Simulation summary

compound	system	theory	remark	result
amorphous In-Ga-Zn oxide (In:Ga:Zn = 3:1:1)	Ga atom (neighbours O at 1.83, 1.88, 2.03 and 2.14 Å; nearest metal In at 3.02 Å; 1.83 Å from the defect) at an O vacancy (charge +1; the missing O was bonded to 2 In and 1 Ga; nearest metals Ga at 1.8 Å, In at 2.0 Å, In at 2.9 Å, In at 3.3 Å and Zn at 3.3 Å)	LAK on r2SCAN geometries	a learned potential made the glass; this form is never the stable one in HSE06	s-projected atomic spin population (PAW sphere) 0.053 electrons; p-orbital spin population in the atom's PAW sphere 0.052 electrons; d component of the site-projected spin magnetisation (PAW sphere) 0.006 electrons
amorphous Ga-Zn oxide (Ga:Zn = 2:1)	H atom (neighbours Ga at 1.73 Å (which has 3 O), Zn at 1.83 Å (3 O), Ga at 2.13 Å (4 O); nearest O at 2.46 and 2.62 Å; H at 1.77 Å) at an O vacancy holding two H (charge +1; as two H on metals; the missing O was bonded to 2 Ga and 1 Zn; nearest metals Zn at 1.8 Å, Ga at 1.9 Å, Ga at 2.2 Å, Ga at 3.0 Å and Ga at 3.3 Å)	LAK on r2SCAN geometries	a learned potential made the glass; the structure isn't a minimum in HSE06; this form is never the stable one in HSE06	s-projected atomic spin population (PAW sphere) 0.118 electrons
non-crystalline Ga-Zn oxide of metal composition Ga:Zn = 1:1	H atom (neighbours Zn at 2.08 Å (which has 3 O); nearest O at 2.37 and 2.62 Å; H at 0.764 Å) at an O vacancy holding two H (charge +1; as H2; the missing O was bonded to 2 Ga and 2 Zn; nearest metals Ga at 1.9 Å, Zn at 2.4 Å, Zn at 3.0 Å, Zn at 3.0 Å and Ga at 3.1 Å)	LAK on r2SCAN geometries	a learned potential made the glass; this form is never the stable one in HSE06	s-projected atomic spin population (PAW sphere) 0.014 electrons
non-crystalline In-Zn oxide of metal composition In:Zn = 1:3	In atom (neighbours O at 2.05, 2.09, 2.13, 2.31 and 2.45 Å; nearest metal Zn at 2.96 Å; 5.03 Å from the defect) at an O vacancy (charge +1; the missing O was bonded to 2 In and 2 Zn; nearest metals In at 1.8 Å, Zn at 2.3 Å, In at 2.6 Å, Zn at 3.2 Å and Zn at 3.3 Å)	LAK on r2SCAN geometries	a learned potential made the glass; it may ionize in a larger cell; this form is never the stable one in HSE06	s-projected atomic spin population (PAW sphere) 0.002 electrons; p-orbital spin population in the atom's PAW sphere 0.001 electrons; d component of the site-projected spin magnetisation (PAW sphere) 0.001 electrons